Q: What does LDA (VWN) give for Sc6P3TeSe2 (#12)?
A: The density of states within about 0.4 eV of the Fermi energy is 0.424 states/eV per atom.

Q: What does r2SCAN give for V3W5 (#229) (biaxial ε_∥ = -1.5%, (110) plane) (remark: without LO-TO splitting)?
A: The highest phonon wavenumber at q = 0 (without LO–TO splitting) is 318 cm^-1.

Q: What does PBEsol give for LaCu2GeSi (#107)?
A: The ρ_0λ within the basal plane is 16.53 10⁻¹⁶ Ω m², the c-axis resistivity scaling figure of merit (ρ_0λ) is 13.43 10⁻¹⁶ Ω m², the ν_VRH is 0.254, the v_L (polycrystal) is 5.309 km s⁻¹, the polycrystalline transverse sound velocity is 3.048 km s⁻¹ and the Debye temperature from elastic constants is 391.5 K.

Q: What does PBEsol give for InGaN2 (P3m1) (-3% uniaxial strain along [0001], other dimensions held)?
A: The lowest zone-center optical phonon frequency (negative if imaginary) is 104.2 cm^-1.

Q: What does r2SCAN give for K6Cd3O (C2/m)?
A: The V/N is 38.7 A^3/atom.

Task: estimate the PBEsol result for HfZrSi (P4/nmm) (on the lattice of HfTiSi) (remark: without LO-TO splitting).
Answer: highest phonon wavenumber at q = 0 (without LO–TO splitting) 406 cm^-1

Q: What does r2SCAN give for ScInAlN3 (P-3m1) (remark: doubtful)?
A: The lattice thermal conductivity in the c direction at 300 K is 6.455 W m⁻¹ K⁻¹.

Task: estimate the PET-MAD-S 1.6 (machine-learned potential) result for LuInGa (#187).
Answer: heat of formation -0.43 eV/atom

Task: estimate the PBEsol+DMFT result for RuPt2Al3 (#123).
Answer: largest paramagnetic-state d-shell local moment at long times 0.047 μ_B, max. d-shell μ_inst 1.352 μ_B and effective mass enhancement 1.027

Q: What does PBEsol give for Ti4Al3 (#191) (shear strain of +3% between the [1-100] and [0001] directions)?
A: The density of states within about 0.2 eV of the Fermi energy is 0.599 states/eV per atom, the strain energy per atom is 4.102 meV per atom and the shear component of the stress tensor is 2.732 GPa.

Q: What does HSE06 give for B2 FeSi (biaxial ε_∥ = -1%, (110) plane)?
A: The lowest zone-center optical phonon frequency (negative if imaginary) is 310.7 cm^-1.

Task: estimate the r2SCAN result for LuTeCl (#129).
Answer: Debye temperature from elastic constants 236.6 K